Simulation summary

According to GGA-PBEsol, cubic perovskite calcium hafnate [Pm-3m] (8 GPa) has an electron effective mass m* of 0.49 m_e.

According to LDA, Ge5SiN8 [I-4] has an electron effective mass m* of 0.26 m_e.

At the r²SCAN+D3(BJ) level, HfZrSn2S8 [Pm] shows an electron effective mass m* of 0.77 m_e.

At the rSCAN level, 2H-silicon shows an electron effective mass m* of 0.27 m_e. Experiment gives Si (phase not stated) an electron mass of 0.19 m_e (lowest value of the anisotropic mass).